DFT results

When the (010) surface of NaAlO2 (Pna21) (7.1 Å film) is calculated with DFT-PBE, the electron affinity is 2.70 eV.
When TaSiC2 (#156) is calculated with DFT-PBE, the lowest zone-centre optic mode frequency (negative when imaginary) is 143.0 cm^-1.
When AlInGa2Sb4 (#8) is calculated with DFT-r2SCAN (remark: doubtful: the gap is so narrow that the bands may be inverted), the effective mass of electrons is 0.05 m_e.
When a (010)-oriented surface of Al4P3As (#8) (3.9 Å thick film) is calculated with PBE+D3(BJ), the ionization potential (IP) is 5.75 eV.
When Ti on the W site in W2MoN3 (#187) (1/8 substitution) is calculated with DFT-PBEsol, the electronic density of states near the Fermi level (within about 0.4 eV) is 0.432 states/eV per atom.
When Ca2CdGe (#69) is calculated with DFT-PBE, the electronic density of states near the Fermi level (within about 0.4 eV) is 0.400 states/eV per atom.
When the (11-20) surface of TaInSe2 (P-6m2) (8.5 Å film) is calculated with DFT-PBEsol, the electronic density of states near the Fermi level (within about 0.2 eV) is 0.546 states/eV per atom.
We ran r²SCAN+rVV10 on vanadium on the Ti site in ZrTiO4 (#12) (1/6 substitution) and found that its net spin magnetisation per cell is 1 μB and its highest spin magnetic moment among all atomic sites is 0.707 μB.
When ScZnAlO4 (#160) is calculated with SevenNet-l3i5 (machine-learned potential), the mean atomic volume is 11.1 Å^3/atom.
We ran DFT (LDA) on Ti4Ni4SiGe3 (Pm) and found that its mean atomic volume is 12.9 Å^3/atom.
We ran HSEsol on a two-dimensional (2D) nanosheet of MoS2 and found that its electron affinity is 4.24 eV.
We ran vdW-DF-cx on Sb on the Sn site (site 1 of 2) in epsilon-AuSn2 (1/16 substitution) (remark: doubtful: it includes the strain energy of another functional's geometry) and found that its ΔE_sub is 0.16 eV.